DFT results

crystal & space group & system & method & result & experimental value \\
\hline
CrMnCoO$_{4}$ & C2/c, no. 15 & transition: Curie & r2SCAN+U fit to orders & paramagnetic Curie temperature θ$_{p}$ by total-energy mapping of magnetic orders -255 K & - \\
MnBa$_{3}$S$_{5}$ & P6$_{3}$/m, no. 176 & transition: Néel & r2SCAN+rVV10 fit to orders & paramagnetic Curie temperature θ$_{p}$ by total-energy mapping of magnetic orders -305 K; magnon bandwidth W from a fit to the energies of magnetic configurations 29 meV; magnon velocity v$_{m}$ by energy-mapping analysis 13.3 km/s & - \\
CrVO$_{5}$P & C2/c, no. 15 & transition: Néel & r2SCAN+rVV10 fit to orders & paramagnetic Curie temperature θ$_{p}$ by total-energy mapping of magnetic orders -1023 K; magnon bandwidth W from a fit to the energies of magnetic configurations 144 meV; magnon velocity v$_{m}$ by energy-mapping analysis 31.9 km/s & - \\
CsFeO2 & Cc & transition: Curie & r2SCAN+U fit to orders & paramagnetic Curie temperature θ$_{p}$ by total-energy mapping of magnetic orders -1449 K; magnon bandwidth W from a fit to the energies of magnetic configurations 147 meV & - \\
CrBa$_{2}$F$_{6}$ & P$\bar{1}$, no. 2 & transition: Curie & r2SCAN+U fit to orders & paramagnetic Curie temperature θ$_{p}$ by total-energy mapping of magnetic orders -2 K & - \\
MnBaAsP & Imm2, no. 44 & transition: Néel & r2SCAN fit to orders & paramagnetic Curie temperature θ$_{p}$ by total-energy mapping of magnetic orders -2645 K & - \\
CoLuI$_{4}$F & P$\bar{4}$2c, no. 112 & transition: Néel & r2SCAN+U fit to orders & paramagnetic Curie temperature θ$_{p}$ by total-energy mapping of magnetic orders -1 K; magnon bandwidth W from a fit to the energies of magnetic configurations 1 meV & - \\
manganese(II,III) oxide & I4$_{1}$/a, no. 88 & transition: Curie & r2SCAN+U fit to orders & paramagnetic Curie temperature θ$_{p}$ by total-energy mapping of magnetic orders -88 K & Mn3O4 (I41/amd): Curie-Weiss temperature = -530 K \\